Computed values

| formula | symmetry | system | method | mean lattice thermal conductivity in grains of 2 nm at 300 K by the Boltzmann equation in HSE06, with one element's mass changed [W/(m K)] |
|---|---|---|---|---|
| boron subphosphide | R-3m | temperature: 300, grain: 2, mass of: P, mass: 10.8 | Boltzmann equation in the hybrid HSE06, with P's mass set to 10.8 | 3.06 |